Computed values

Crystal  Symmetry  Case  Functional  Remark  Result
hydrogen-free a-SiOC containing 9 at.% carbon (Si42C10O64 cell)  -  reaction Si-O + H2S → Si-SH + H-O of one molecule with one Si-O bond, at one 1.68 Å bond picked for a low transition state, with the attacked Si bonded to 3 O and 1 C, and the leaving O to 2 Si at an angle of 125° to the bond  r2SCAN on r2SCAN+rVV10 geometries  the same calculation in r2SCAN+rVV10 missed its lab check on reaction energies; the glass is a bond-switching model  reaction energy relative to the gas-phase molecule and the pristine glass (negative = exothermic) -0.46 eV
Si  -  Ga_Si, charge -1  PBEsol (partly with r2SCAN force constants) + T-matrix  not checked against measurements  ν_res, lowest resonant scattering frequency of phonons, sharp or broad, from phase shifts 2.9 THz
aqueous-phase Si–N bond breaking by HF in silicon nitride modeled by the SiF3-NHSiF3 cluster  -  3 further explicit waters, etchant at 1 mol/L, associative path  B3LYP-D4/C-PCM  this method missed its lab check; ωB97M-V's Si-N barriers are far below those from measured etch rates  free energy difference at 25 °C between the two points that fix the ωB97M-V barrier (upper minus lower) 34.4 kJ mol⁻¹
orthorhombic ZrSi2  Cmcm, no. 63  vacancy-mediated migration of Ge, on Si's site, paired with a vacancy of Si, axes c < a < b  r2SCAN meta-GGA  not checked against measurements; activation energies built on it missed their lab check  E_m in the (010) plane 1.36 eV; upper bound on the migration barrier for three-dimensional diffusion 1.89 eV; highest transition-state energy among the impurity hops, referenced to the ground-state impurity–vacancy complex 1.15 eV
Sb in place of Si at the coincident-lattice interface between the Si-terminated (111) face of CoSi2 and the N-terminated (000-1) face of wurtzite AlN  -  one solute atom per 1.10 nm², matched at 9:13 surface cells, rotated by 13.9°, AlN strained by 0.7% and 0.7%  r2SCAN meta-GGA  this method missed its lab check; an idealized interface, with no sites tried inside the AlN; the conductor would break within itself first  Rice-Wang ΔW_sep per solute, solute retained on the cleaved CoSi2 surface (< 0 embrittling) -1.28 eV; change in ideal work of separation per unit area on solute segregation, solute remaining on the CoSi2 surface -0.19 J/m2
Cr diffusion along the Cu(111)/β-Si3N4(0001) coincidence interface  -  matched at 9:1 surface cells, rotated by 0°, Si3N4 strained by -0.3% and -0.3%  r2SCAN meta-GGA  this method missed its lab check; an idealized interface  E(substitutional Cr) − E(most stable Cr state there) 0.00 eV; relative energy of the substitutional Cr–vacancy pair on Cu sites, referenced to the most stable Cr state there 0.63 eV; energy penalty for Cr as an interstitial or interstitialcy relative to its most stable state there 0.44 eV
aminated m-HfO2(001) with 3.8 bridging NH2/nm² and 3.8 bridging OH/nm²  -  surface Hf atom (bonded to 6 O, and to O of the adsorbate; 1.6 Å below the adsorbate-free surface's top heavy atom) beside reacted HCOOH (split into CHO2 (on Hf) and H (on N)), coverage 0.95 per nm²  r2SCAN ΔSCF on r2SCAN+rVV10 geometries  its lab check passed, but had no case like this; the surface is metastable, as it has a lower form; its calibration, in a metal, may not carry over; other products may be lower; less sure for a transition metal in a compound  Hf 4f7/2 binding energy (referenced to the vacuum level of the adsorbate-free surface, calibrated to one measured line) 20.91 eV
bare β-Si3N4(10-10)  -  Cl atom (bonded to Si, and to Si of the surface) of intact adsorbed SiCl4, coverage 0.76 per nm²  PBEsol ΔSCF on r2SCAN+rVV10 geometries  not checked against measurements; at best metastable, as a reacted form is lower  Cl 2p3/2 core-level shift (CLS) from the line of Cl bound to Si in gas-phase SiCl4 0.51 eV
S diffusion along the coincidence interface of Cu(001) with TiN(001)  -  matched at 13:9 surface cells, rotated by 33.7°, TiN strained by 1.5% and 1.5%  r2SCAN meta-GGA  this method missed its lab check; an idealized interface  Q along [110] (formation + migration) 0.91 eV; Q along [-110] (formation + migration) 0.91 eV; activation energy difference relative to bulk diffusion, along the easiest direction -0.56 eV; lowest grain-boundary diffusion activation energy relative to bulk, including the segregation energy -2.06 eV
reaction MoO2(acac)2* → MoO2(acac)* + acac* on Mo(110) precovered with 9.1 CO per nm²  -  1.75 nm² cell, acac: acetylacetonate  rev-vdW-DF2  this method missed its lab check on clean surfaces' barriers; DFT didn't follow the whole path  transition-state energy relative to the adsorbed reactant 1.44 eV; E_TS − E(gas-phase reactant) -2.34 eV; change in transition-state energy from the clean surface, with both energies relative to the gas 3.62 eV
amorphous In-Ga oxide (In:Ga = 3:1)  -  O atom (neighbours In at 2.09 Å (which has 5 O), In at 2.14 Å (6 O), In at 2.20 Å (6 O), In at 2.31 Å (6 O)), defect-free, quenched sample 8, 1 eV broadening, energy scale calibrated to ZnO's measured peak  r2SCAN with half a core hole  not checked against measurements; a learned potential made the glass  O K-edge absorption cross section at the 1st of 3 peaks 1.22 Mb; O K-edge absorption cross section at the 2nd of 3 peaks 1.05 Mb; O K-edge absorption cross section at the 3rd of 3 peaks 1.02 Mb
C  Fd-3m  vacancy of C next to a vacancy of C, net spin 2 μB at charge 0 and 1 μB at charge -1  HISS  the spin is unsure; may be a broken-symmetry spin state; this method missed its lab check  (-1/0) charge transition level above the VBM 2.75 eV; (-1/0) charge transition level below the CBM 3.26 eV
equilibrium [Y(NH2OH)(H2O)7]³⁺ ⇌ [Y(NH2O)(H2O)6]²⁺ + H2O + H⁺ in aqueous solution  -  ligand, in any protonation state: hydroxylamine  r2SCAN-D4/SMD//B3LYP-D4 with no outer waters and a literature proton hydration energy  the same calculation in ωB97M-V/SMD missed its lab check; the method's mean absolute error on like measurements is 4.0 log units  pKa (25 °C) 5.6
α-cristobalite SiO2(101) surface with 4.9 single silanol groups per nm²  -  N atom (in C8H24N4O3Ta; bonded to 2 C and Ta; accepting an H bond from O; N-C 1.43 to 1.47 Å, N-Ta 2.17 Å; one of 3 alike) of the adsorbed product of the step O-Ta(NMe2)4* + O3 → O-Ta(NMe2)3(NMeCH2-OOOH)* (earlier: Ta(NMe2)5 binds at O-H and loses NMe2 as HNMe2), coverage 0.61 per nm²  r2SCAN ΔSCF on r2SCAN+rVV10 geometries  not checked against measurements; the product may have lower forms  N 1s core-level shift vs. N bonded to 2 C and Ta in gas-phase Ta(NMe2)5, averaged over 5 such atoms 0.56 eV; initial-state contribution to the N 1s core-level binding-energy shift relative to N bonded to 2 C and Ta in gaseous Ta(NMe2)5, averaged over 5 such atoms 1.11 eV; ΔBE_FS(N 1s) vs. N bonded to 2 C and Ta in gas-phase Ta(N(CH3)2)5, averaged over 5 such atoms -0.55 eV
gaseous BCl3(NMe3)  -  name: trichloro(trimethylamine)boron  binary-encounter-Bethe (BEB) theory on G0W0 levels//ωB97X-D3(BJ)  not checked against measurements  total electron ionization cross section at 12 eV 0.715 Å²; total electron ionization cross section at 15 eV 3.22 Å²; total electron ionization cross section at 20 eV 8.54 Å²; total electron ionization cross section at 30 eV 16.2 Å²; total electron ionization cross section at 50 eV 22.4 Å²; total electron ionization cross section at 70 eV 23.5 Å²
the reaction Ir(EtCp)(chd)* + O* → Ir(cyclo[C(CH2CH2)CHCHCHCH])(chd)* + OH* on Ir(100)  -  chd: 1,3-cyclohexadiene  harmonic transition-state theory on optB88-vdW//rev-vdW-DF2  the same calculation in rev-vdW-DF2 missed its lab check on barriers; an adsorbate's ring lies on the surface, and has nearly left its metal  log10 of the site-normalized backward rate constant in s⁻¹ at unit coverages, 300 °C -30.0
surface-mediated loss of the CH2C(CH)CH2 ligand, Ru(CH2C(CH)CH2)* → Ru* + CH2C(CH)CH2*, on Al/Ru-terminated RuAl(110)  -  -  rev-vdW-DF2  the barrier may be far too high, as the path may not begin at the reactant's lowest pose  d(Ru–C) at the transition state for the bond being cleaved 3.01 angstrom; transition-state imaginary-mode wavenumber with immobile slab atoms, sign dropped 119 cm^-1; q_Bader(ads) at the TS -1.44 e; ZPE correction to E_a,fwd 0.00 eV
InP (space group F-43m) doped with Pb to 1.2×10²¹ cm⁻³ (6.25% substitution of In)  -  periodic array of neutral dopants, at the undoped r2SCAN+rVV10 lattice, no spin-orbit coupling  HSE06 on r2SCAN geometries  not checked against measurements; its carriers are neither clearly free nor bound  ΔE_V on doping (host-core aligned) -0.012 eV; retained spectral weight at the valence band maximum (VBM) 99 %; Pb character at the top of the valence band 1.3 %; VB edge exchange splitting (minority spin minus majority spin) 0.054 eV
reaction Ru(PhEt)(chd)* → Ru(cyclo[CH2CHCHCHCHCH])(PhEt)* + H* on Ru(0001) precovered with 7.5 CO per nm²  -  1.59 nm² cell, PhEt: ethylbenzene, chd: 1,3-cyclohexadiene  optB88-vdW//rev-vdW-DF2  the same calculation in rev-vdW-DF2 missed its lab check on clean surfaces' barriers  transition-state energy relative to the adsorbed reactant 0.42 eV; change in transition-state energy from the clean surface, with both energies relative to the gas -0.58 eV
a-InGaZnO (In:Ga:Zn = 1:3:6)  -  O atom (bonded to 2 Ga and 1 Zn; 3.69 Å from the defect) at an O vacancy holding one H (charge +1; as H on metal; the missing O was bonded to 1 Ga and 3 Zn; nearest metals Ga at 1.7 Å, Zn at 2.0 Å, Zn at 2.1 Å, Zn at 2.6 Å and Zn at 3.4 Å)  HSE06 on r2SCAN geometries  such values missed their lab check; a learned potential made the glass  ¹⁷O quadrupolar coupling constant C_Q 6.30 MHz
amorphous SiOCN with 11% H (modelled as Si40O40N18C10H14)  -  reaction Si-N + H2S → Si-SH + H-N of one molecule with one Si-N bond, at one 1.74 Å bond picked as typical, with the attacked Si bonded to 3 O and 1 N, and the leaving N to 1 H and 2 Si at angles of 107° and 139° to the bond, in the product  r2SCAN+rVV10  the glass is a bond-switching model; the attacked bond doesn't fully break  distance of the departing nitrogen atom from the attacked silicon atom 2.07 angstrom; distance between the attacked Si and the S of the molecule 2.23 angstrom; separation between the incoming molecule's S and the transferred H 2.72 angstrom; separation between the departing nitrogen and the hydrogen being transferred 1.03 angstrom
H at an O vacancy site in amorphous In Sb oxide with In and Sb in the atomic ratio 5:1  -  mean over sites  HSE06 (relaxed in HSE06)  a learned potential made the glass; not checked against measurements; the RPA puts such levels lower in energy; some of its traps are shallow in r2SCAN, and may ionise in a larger cell  (-1/+1) charge transition level below the CBM -0.75 eV; (+1/-1) charge transition level below the conduction band minimum, after any downhill hop in each charge state -1.10 eV
bare rutile-phase TiO2 (110) substrate  -  Cl atom (in Cl3Si; bonded to Si; Cl-Si 2.01 Å; one of 2 alike) of the adsorbed product of the step Si2Cl6 → SiCl3* + SiCl3* (SiCl3 = trichlorosilyl), coverage 0.87 per nm²  r2SCAN on r2SCAN+rVV10 geometries  the product may have lower forms  Bader atomic charge q(Cl) in the electronic ground state -0.71 e; Bader charge on Cl in the core-hole state, including the charge of the hole 0.04 e; screening electrons gained by the adsorbate with the core hole (Bader count, which overstates charge transfer) 0.18
amorphous Si2N2O with 1.7 NH2, 3.4 OH and 3.4 NH per nm²  -  Zr atom (bonded to 4 Cl, and to 2 N of the surface) of intact adsorbed ZrCl4, coverage 0.85 per nm²  HSE06 ΔSCF on r2SCAN+rVV10 geometries  its lab check passed, but had no case like this; one small patch, and a learned potential made the glass; the surface is metastable, as it has a lower form; its calibration, in a metal, may not carry over; less sure for a transition metal in a compound  Zr 3d5/2 binding energy (referenced to the vacuum level of the adsorbate-free surface, calibrated to one measured line) 187.43 eV
cleavage of CH3CCHC(CH3)O* into CH3CCHCCH3* and O* on the Al/Cu-terminated (101) surface of θ-phase CuAl2  -  -  rev-vdW-DF2  the surface itself rearranges  d(C–O) at the transition state for the bond being cleaved 2.14 angstrom; transition-state imaginary-mode wavenumber with immobile slab atoms, sign dropped 183 cm^-1; q_Bader(ads) at the TS -2.16 e; ZPE correction to E_a,fwd -0.06 eV
tetragonal Al3Zr  I4/mmm, no. 139  (101) slab, D023 structure, 15.6 Å slab, relaxed in the 1×1 cell, cut between atomic planes 0.49 Å apart, with Al outermost on both sides, on one of the slab's two faces, for the Al atom 0.47 Å below the outermost atom  r2SCAN meta-GGA  -  outward displacement from the ideal bulk position -0.11 angstrom; lateral displacement relative to the bulk-terminated position 0.16 angstrom; q_Bader -0.21 e; d_min(Al-Al) 2.567 angstrom
monoclinic ZrO2  P2_1/c, no. 14  F_O-La_Zr complex, charge +1, spin 1/2, on the O site with 3 Zr at a mean 2.09 Å, about C1 symmetry, nucleus: Zr with 7 O at 2.03 to 2.32 Å, 3.95 Å from the atom with the most spin  HSE06 hybrid DFT  a lower, rearranged state exists  ⁹¹Zr quadrupole coupling constant C_Q 25.3 MHz; EFG asymmetry parameter η 0.76; integrated spin magnetization in the atom's Voronoi volume 0.005 electrons; net s-electron spin within the atom's projector augmented-wave sphere 0.001 electrons; p-projected spin magnetization within the atom's PAW sphere 0.002 electrons; d-projected spin magnetization within the atom's PAW sphere 0.001 electrons
a free-standing (111) film of 5 cation layers cut from polar orthorhombic (Pca21) Hf0.5Zr0.5O2  -  polar axis c, Hf and Zr in alternate planes, with 4 H2O taken up on each face and 1 × (H⁺ taken off on the positive face and H⁺ added on the negative face) per 45 Å² cell  r2SCAN on r2SCAN+rVV10 geometries  not checked against measurements; some molecules are loosely bound and turn easily; sensitive to the arrangement of H  ΔE_vac (P+ surface minus P− surface) 1.00 eV
4H-SiC  P63mc  Cl on C's site next to Si on C's site, 4H polytype, charge +2, spin 1/2, on the hexagonal site of C and the quasi-cubic site of C, about Cs symmetry, nucleus: Si with 4 C at 1.88 to 1.92 Å and 1 Si at 2.62 Å, 2.62 Å from the atom with the most spin  DD-PBE0 on HSE06 geometries  -  integrated spin magnetization in the atom's Voronoi volume 0.055 electrons
ZnO  -  Cu_Zn-N_O complex, charge +3, spin 1/2, about Cs symmetry, nucleus: Cu with 2 O at 1.81 Å and 1 N at 1.88 Å, part of the defect, 1.88 Å from the atom with the most spin  r2SCAN on HSE06 geometries  transition-metal guests' couplings missed their lab check; may be spin-contaminated; much of the isotropic part may be the PAW potential's error; the orbital term is left out, and may be large  Fermi contact contribution to the ⁶³Cu hyperfine coupling -54.2 MHz
a-InGaZnO (In:Ga:Zn = 1:4:1)  -  O atom (bonded to 3 Ga and 1 Zn; 3.12 Å from the defect) at an O vacancy holding one H (charge +1; as H on metal; the missing O was bonded to 1 In, 2 Ga and 1 Zn; nearest metals Ga at 1.8 Å, Zn at 2.1 Å, Ga at 2.3 Å, In at 2.4 Å and Ga at 3.5 Å)  r2SCAN meta-GGA  such values missed their lab check; a learned potential made the glass  ¹⁷O quadrupolar coupling constant C_Q 3.29 MHz; EFG asymmetry parameter η 0.89
gallium vacancy near the heterointerface of pseudomorphic Al0.25Ga0.75N grown on GaN(0001)  -  6.1 Å into the Al0.25Ga0.75N from interface 2, the N face, (000-1), of GaN against Al0.25Ga0.75N, at a site bonded to 4 N  HISS  one site in one model; the defect moves or rebonds away from this site; includes a wider rearrangement of the stack; not converged with the cell's size; the same calculation in HSE06 missed its lab check  (+4/+3) charge transition level above the VBM of GaN 0.41 eV; (+3/0) charge transition level above the VBM of GaN 0.96 eV